{"formula": "monoclinic Hg6ZnSe3Te4", "sg": "Cm", "xc": "hybrid DFT (HSE06)", "calculated gap between the highest occupied and lowest unoccupied levels [eV]": 0.042}
{"formula": "triclinic Nb3Se5", "sg": "P1", "case": "neutral selenium monovacancy (site 7 of 10), simulation box of 48 atoms", "xc": "hybrid DFT (HSE06)", "calculated gap between the highest occupied and lowest unoccupied levels [eV]": 0.025}
{"formula": "monoclinic ZrSnS2Se2", "sg": "Cc", "case": "neutral selenium monovacancy (next to 2 Sn and 1 Zr), simulation box of 24 atoms", "xc": "rev-vdW-DF2", "calculated gap between the highest occupied and lowest unoccupied levels [eV]": 0.000}
{"formula": "rhombohedral Ba3NiO4", "sg": "R-3c", "xc": "WC", "calculated gap between the highest occupied and lowest unoccupied levels [eV]": 0.527}
{"formula": "zinc-blende InAs", "sg": "F-43m", "case": "platinum substituting for indium, 1 of 16 replaced", "xc": "BLYP", "remark": "doubtful: the moment doesn't fit the electron count, so bands are partly filled on this k-mesh", "calculated gap between the highest occupied and lowest unoccupied levels [eV]": 0.000}
{"formula": "trigonal Cd2ZnS2Te", "sg": "P3m1", "case": "mercury substituting for cadmium (next to 4 S), 1 of 8 replaced", "xc": "DFT (r2SCAN)", "calculated gap between the highest occupied and lowest unoccupied levels [eV]": 0.000}
{"formula": "monoclinic RbTaP2O8", "sg": "C2/m", "case": "neutral tantalum interstitial, simulation box of 36 atoms", "xc": "DD-r2SCANH", "calculated gap between the highest occupied and lowest unoccupied levels [eV]": 3.131, "total magnetization of the cell [μB]": 1, "largest local magnetic moment (spin contribution) [μB]": 0.492}
{"formula": "trigonal Cd2HgZn3Se6", "sg": "P3m1", "case": "antimony substituting for cadmium (site 2 of 2), 12.5% Sb substitution", "xc": "B3LYP", "calculated gap between the highest occupied and lowest unoccupied levels [eV]": 0.000}
{"formula": "cubic Ti3InN", "sg": "Pm-3m", "case": "phosphorus substituting for nitrogen, 1 of 8 replaced", "xc": "hybrid DFT (HSE06)", "calculated gap between the highest occupied and lowest unoccupied levels [eV]": 0.000}
{"formula": "monoclinic MgH4O2I2", "sg": "C2/m", "case": "selenium substituting for iodine, 1 of 6 replaced", "xc": "DD-r2SCANH", "calculated gap between the highest occupied and lowest unoccupied levels [eV]": 3.561, "total magnetization of the cell [μB]": 1, "largest local magnetic moment (spin contribution) [μB]": 0.541}
{"formula": "hexagonal Zr2Co12Si7", "sg": "P-6", "case": "indium substituting for silicon (site 1 of 3), 1 of 14 replaced", "xc": "DFT (PBEsol)", "calculated gap between the highest occupied and lowest unoccupied levels [eV]": 0.000}
{"formula": "β-Y2Si2O7", "sg": "C2/m", "case": "ruthenium substituting for silicon, 25% Ru substitution", "xc": "TASK", "calculated gap between the highest occupied and lowest unoccupied levels [eV]": 1.594}